Computed values

## PbCd3Se3S (Cm)
LAK results
remark: doubtful: it includes the strain energy of another functional's geometry
excess enthalpy over a mechanical mixture of I4̄2m PbCd₃Se₄ and I4̄2m PbCd₃S₄: -0.057 meV/atom